Calculated properties

| Compound | System | Theory | Remark | Result |
|---|---|---|---|---|
| Q³ α-cristobalite SiO2(101) surface (4.9 SiOH nm⁻²) | band of the Si-O stretch of OH bonded to Si (the higher in wavenumber of 2 such; 3 modes per cell) at the reacting site after the step O-SiMe3* + Sn(NMe2)4 → O-Sn(NMe2)3* + SiMe3(NMe2) (earlier: SiMe3(NMe2) binds at O-H and loses NMe2 as HNMe2), cell area 1.6 nm² | r2SCAN+rVV10 | not checked against measurements; the product may have lower forms | IR band intensity per simulation cell (electric field along the surface normal) 270 km/mol |
| (2×1)-reconstructed Si(100) surface with each dimer capped by one OH and one H and all OH on the same side of the row | band of the O-H stretch of OH bonded to Si (one mode per cell) at the reacting site after the step O-H* + O-MoO2Cl* → (O)2MoO2* + HCl (earlier: MoO2Cl2 binds at O-H and loses Cl as HCl), cell area 1.2 nm² | PBEsol | not checked against measurements; the product may have lower forms; rough, from few k-points | total in-plane IR intensity per cell (both components added) 9.9 km/mol |